{"compound": "TiNb2Sn", "space_group": "P42/mmc", "method": "DFT (r2SCAN)", "net magnetic moment μ [μB per atom]": 0.32}
{"compound": "Y2TcRuBeB3", "space_group": "Pc", "method": "DFT (r2SCAN)", "G [GPa]": 111, "modulus of elasticity [GPa]": 276}
{"compound": "BeZn3Si2O8", "space_group": "R3, No. 146", "method": "derived from first-order quasi-harmonic phonons in HSE06 (with r²SCAN's k-mesh correction)", "HSE06-calculated strength of the thermoelastic relaxation at room temperature [parts per thousand]": 0.80}
{"compound": "WNiBa2O6", "space_group": "Fm-3m, No. 225", "system": "(111) slab", "method": "r²SCAN+U", "surface energy γ [J/m2]": 1.07}
{"compound": "PtCa2O4", "space_group": "P-62m, No. 189", "method": "DFT (r2SCAN)", "net magnetic moment μ [μB per atom]": 0.00}
{"compound": "In3Ag", "space_group": "Pm-3m, No. 221", "method": "DFT (PBEsol)", "formation energy per atom [eV atom⁻¹]": 0.05}
{"compound": "Ga2BeS4", "space_group": "I-4, No. 82", "method": "hybrid DFT (HSE06)", "calculated Eg (direct) [eV]": 3.90}
{"compound": "BeAu2SiSe4", "space_group": "I-4", "method": "DFT (r2SCAN)", "average volume per atom [A^3/atom]": 22.0}
{"compound": "MnCrV2Si", "space_group": "P212121, No. 19", "method": "DFT (r2SCAN)", "net magnetic moment μ [μB per atom]": 0.00}
{"compound": "Li2Na4GeSbS2", "space_group": "Pm, No. 6", "method": "DFT (r2SCAN)", "variation of reflectance R with polarisation at 633 nm [points]": 11}
{"compound": "Pt2ZnO5", "space_group": "Pmn21, No. 31", "method": "hybrid DFT (HSE06)", "net magnetic moment μ [μB per atom]": 0.00}
{"compound": "KGa2VO6", "space_group": "I41/a", "method": "r²SCAN+U", "average volume per atom [A^3/atom]": 16.7}
{"compound": "trirutile Ta2ZnO6", "method": "DFT (r2SCAN)", "G [GPa]": 91, "modulus of elasticity [GPa]": 237}
{"compound": "Mo2Hf2C3", "space_group": "C2/m, No. 12", "system": "(31-1) slab", "method": "DFT (r2SCAN)", "surface energy γ [J/m2]": 1.96}
{"compound": "Sn2GeTa4O13", "space_group": "P1, No. 1", "method": "DFT (PBEsol)", "G [GPa]": 66, "modulus of elasticity [GPa]": 165}
{"compound": "Al2Ge2O7", "space_group": "P2/m, No. 10", "system": "temperature: 300", "method": "hybrid DFT (HSE06)", "direction-averaged LTC in the isotopically pure limit at room temperature (phonon BTE at the HSE06 level) [W/m-K]": 19.29, "proportion of heat-carrying phonon scattering due to 4-phonon interactions at room temperature (Peierls-Boltzmann equation, HSE06 hybrid functional) [%]": 2.2, "HSE06 BTE mean free path Λ50 at 50% thermal conductivity accumulation at room temperature [nm]": 57.1}
{"compound": "ordered Mg0.75Cd0.25O", "space_group": "Pmn21, No. 31", "method": "hybrid DFT (HSE06)", "net magnetic moment μ [μB per atom]": 0.00}
{"compound": "CoTb2GeO6", "space_group": "R-3, No. 148", "method": "r²SCAN+rVV10", "remark": "4f levels left out", "calculated Eg [eV]": 1.44}
{"compound": "K2SiS4", "space_group": "P-1", "method": "DFT (r2SCAN)", "G [GPa]": 7, "modulus of elasticity [GPa]": 19}
{"compound": "OsRuSi4", "space_group": "Cmce, No. 64", "method": "DFT (r2SCAN)", "r2SCAN high-frequency relative permittivity": 16.54}
{"compound": "Mo3Li3Na4O12Cl", "space_group": "P-43n, No. 218", "method": "hybrid DFT (HSE06)", "calculated Eg (direct) [eV]": 6.22}
{"compound": "Mo3CH2", "space_group": "Immm, No. 71", "method": "DFT (r2SCAN)", "formation energy per atom [eV atom⁻¹]": -0.08}
{"compound": "delafossite AgScO2", "space_group": "R-3m", "system": "gap: G0W0, wavelength: 193, thickness: 500", "method": "an independent-particle absorption spectrum (r²SCAN, shifted to G0W0's gap)", "calculated absorption onset offset E_onset − Eg [eV]": 0.61, "refractive index at a wavelength of 193 nm": 1.92, "Δn(193 nm)": 0.013}
{"compound": "ZnGa3Al4", "space_group": "P4/mmm", "method": "DFT (r2SCAN)", "rms Fermi velocity [10⁵ m/s]": 15.76, "plasma frequency along the a axis [eV]": 12.04, "b-axis plasma energy ħω_p [eV]": 12.04, "Drude plasma frequency for E ∥ c [eV]": 11.57}
{"compound": "half-Heusler GaPtTa", "system": "(311) slab", "method": "DFT (r2SCAN)", "remark": "may be polar", "surface energy γ [J/m2]": 2.46}
{"compound": "AlIn3LiP3TeS", "space_group": "Imm2, No. 44", "method": "r²SCAN+rVV10", "density [g/cm^3]": 4.22, "formation energy with respect to competing phases [meV atom⁻¹]": 51, "cohesive energy (E_coh) [eV atom⁻¹]": 3.59}
{"compound": "Hf3ScN", "space_group": "Pmn21, No. 31", "method": "DFT (r2SCAN)", "average volume per atom [A^3/atom]": 18.7}
{"compound": "WV2O8", "space_group": "Cm, No. 8", "method": "r²SCAN+rVV10", "largest longitudinal-mode acousto-optic figure of merit [10⁻¹⁵ s³/kg]": 68.90, "max. Brillouin FOM (n⁷p²/ρv) [10⁻⁹ m² s/kg]": 1286.6, "pressure derivative of the average refractive index (dn/dP) [10⁻³ per GPa]": 18.38, "highest photoelastic stress coefficient [per TPa]": 25.46}
{"compound": "SbOF", "space_group": "P4/nmm, No. 129", "method": "r²SCAN+rVV10", "density [g/cm^3]": 6.40, "formation energy with respect to competing phases [meV atom⁻¹]": 103, "cohesive energy (E_coh) [eV atom⁻¹]": 4.02}
{"compound": "LuHf3Be4Ge4", "space_group": "Fmm2", "method": "DFT (r2SCAN)", "bulk modulus [GPa]": 133}
{"compound": "Sn2ZnBr6", "space_group": "Cm, No. 8", "method": "DFT (r2SCAN)", "density [g/cm^3]": 3.99, "cohesive energy (E_coh) [eV atom⁻¹]": 2.64}
{"compound": "GeAs2Te4", "space_group": "R-3m", "method": "HSE06+D3", "calculated Eg [eV]": 0.25}